DFT results

We ran DFT (r2SCAN) on Pd$_3$Cu$_2$Au$_6$ (space group No. 2) and found that its average volume of palladium atoms by Bader partitioning is 15.4 Å³, its average volume of copper atoms by Bader partitioning is 11.5 Å³ and its average volume of gold atoms by Bader partitioning is 17.4 Å³.